Computed values

Y$_{2}$Ni$_{4}$ZnAs$_{3}$ (C222), substitutional gold on the nickel site (site 2 of 3), 1 out of 12 by DFT-HSE06 => density of states within about 0.4 eV of the Fermi level 0.332 states/eV per atom
Mo$_{5}$RuAl$_{2}$ (P-4m2), neutral carbon interstitial defect, simulation box of 32 atoms by DFT-PBEsol => density of states within about 0.4 eV of the Fermi level 0.585 states/eV per atom